First-principles data

At the r²SCAN+U and PBEsol+U level, Ba₃TiMo₂O₉ (C2) shows a maximum longitudinal piezoelectric modulus e of 1.30 C/m², a longitudinal piezoelectric d constant maximised over direction of 4.9 pC/N, a max. shear d coefficient of 8.7 pC/N, an abs(dh) of 4.4 pC/N, a maximum longitudinal piezoelectric voltage coefficient of 16.5 mV m/N and a highest thickness coupling coefficient k_t² of 1.9 %. At the r²SCAN+rVV10 and r²SCAN level, Nb2PS10 (P21212) shows a maximum longitudinal piezoelectric modulus e of 0.02 C/m², a longitudinal piezoelectric d constant maximised over direction of 1.2 pC/N, an abs(dh) of 0.0 pC/N, a maximum longitudinal piezoelectric voltage coefficient of 24.8 mV m/N, a highest thickness coupling coefficient k_t² of 0.0 % and a max. thickness-shear k² of 0.1 %.